Q: What does r²SCAN give for the (11-20) surface of Ni2Ga in P63/mmc (no spin)?
A: The surface energy per unit area is 1.82 J/m^2.

Q: What does r2SCAN+rVV10 give for tetragonal In2GeSe in I-42d?
A: The mean atomic volume is 29.2 A^3/atom.

Task: estimate the r2SCAN+U result for rhombohedral Ti8O13 in R-3.
Answer: density 3.88 g/cm3 and formation energy with respect to competing phases 36 meV per atom

Task: estimate the CCSD(T) on pairs of molecules (with Hartree-Fock, MP2 and D4 for the rest) result for white phosphorus in P-1.
Answer: CCSD(T) lattice energy 67.3 kJ mol⁻¹